Simulation summary

Compound; Symmetry; Case; Functional; Remark; Result
Mo self-diffusion along the coincidence interface of Mo(110) with Ti(0001); -; matched at 15:14 surface cells, rotated by 0.4°, Ti strained by 1.4% and -0.6%; GGA-PBEsol; "the same calculation in r2SCAN missed its lab check; an idealized interface; metastable, as the host can rebuild around the defect"; formation energy of the Mo vacancy 2.69 eV
the gas-phase protolysis Ti(N(CH3)2)3Cp + HCl → Ti(N(CH3)2)2CpCl + HN(CH3)2; -; -; ωB97X-D3(BJ); -; "Ti-Cl distance (new bond in the first product) 2.29 Å; Ti-Cl Mayer bond order (new bond in the first product) 1.06; Hirshfeld charge on the Ti in the first product 0.39 e; H-N distance (new bond in the second product) 1.01 Å; H-N Mayer bond order (new bond in the second product) 0.98"
transition state of the gas-phase silylation Mo(N(CH3)2)4 + SiH4 → Mo(N(CH3)2)3(SiH3) + HN(CH3)2; -; triplet path; ωB97X-D3(BJ); -; "Mo-N distance (breaking bond) 2.11 Å; Mo-N Mayer bond order (breaking bond) 0.51; H-Si distance (breaking bond) 1.76 Å; H-Si Mayer bond order (breaking bond) 0.54; Mo-Si distance (forming bond) 2.94 Å; Mo-Si Mayer bond order (forming bond) 0.43"
4H-SiC; P63mc; F on C's site, on the quasi-cubic site of C, net spin 0 μB at charge +1 and 1 μB at charge 0; DD-r2SCAN + one-dimensional multiphonon theory with HSE06 coupling; "from an extrapolated curve; near or past the s-wave limit, so it only shows fast capture; such values missed their lab check badly, and real capture can be far faster"; direct multiphonon capture cross-section at 300 K (electron capture at charge +1) 7.8e-13 cm²